Mn$_2$CoSn in F$\bar{4}$3m, +1.2% uniaxial deformation along [111] by PBEsol (remark: doubtful) => lowest optical phonon frequency at Γ (imaginary shown as negative) 184.6 cm-1
WAl in P4/nmm by PBEsol => lowest optical phonon frequency at Γ (imaginary shown as negative) 150.5 cm-1
LiSiNO in Pmmn, in the unit cell of LiTiNO by r²SCAN (remark: doubtful: two programs disagree under PBEsol) => lowest optical phonon frequency at Γ (imaginary shown as negative) -182.3 cm-1
TiMoZn4 in P4/mmm by HSE06 => lowest optical phonon frequency at Γ (imaginary shown as negative) 79.25 cm-1
Ti2Ru3Sb2 in R3m by PBEsol => lowest optical phonon frequency at Γ (imaginary shown as negative) 116.5 cm-1
Ru2AlP in P4/mmm by rev-vdW-DF2 => lowest optical phonon frequency at Γ (imaginary shown as negative) 117.8 cm-1
Sc$_2$In$_2$AlN$_5$ in R3m by r²SCAN => lowest optical phonon frequency at Γ (imaginary shown as negative) 85.96 cm-1, average ε$_∞$ 7.638, orientationally averaged refractive index in the long-wavelength limit 2.764, double refraction (n$_e$ − n$_o$) -0.027
NaBa$_4$AgC$_2$O$_{10}$ in I$\bar{4}$2m, under 12 GPa pressure by PBEsol => lowest optical phonon frequency at Γ (imaginary shown as negative) -32.17 cm-1, average ε$_∞$ 3.982, orientationally averaged refractive index in the long-wavelength limit 1.996, double refraction (n$_e$ − n$_o$) -0.048
Hf$_2$NbZn in P4/mmm by HSE06 => lowest optical phonon frequency at Γ (imaginary shown as negative) 97.18 cm-1
Mn$_6$N in P$\bar{3}$1m by HSE06 => lowest optical phonon frequency at Γ (imaginary shown as negative) 128.0 cm-1
TiZrC in P3m1 by PBEsol => lowest optical phonon frequency at Γ (imaginary shown as negative) 213.4 cm-1, ab-plane electron-phonon resistivity at room temperature 21.60 μΩ-cm, phonon-limited electrical resistivity ρ$_c$ at room temperature 47.63 μΩ-cm, λ$_{ep}$ 0.242, electron mean free path λ (300 K) 6.543 nm
AgAlO$_2$ in P6$_3$/mmc by r²SCAN => lowest optical phonon frequency at Γ (imaginary shown as negative) 47.62 cm-1, average ε$_∞$ 5.312, orientationally averaged refractive index in the long-wavelength limit 2.305, double refraction (n$_e$ − n$_o$) -0.099
ScPdAs in F-43m by vdW-DF-cx => lowest optical phonon frequency at Γ (imaginary shown as negative) 189.9 cm-1
InSbSeTe$_2$ in C2/m, +2% uniaxial deformation along [010] by rVV10 => lowest optical phonon frequency at Γ (imaginary shown as negative) 38.19 cm-1
PtGeS2Se in C2/m by rVV10 => lowest optical phonon frequency at Γ (imaginary shown as negative) 35.29 cm-1
Ag$_2$CdGeSe$_2$Te$_2$ in C2, +1% [010] uniaxial strain, lateral dimensions fixed by PBEsol => lowest optical phonon frequency at Γ (imaginary shown as negative) 28.80 cm-1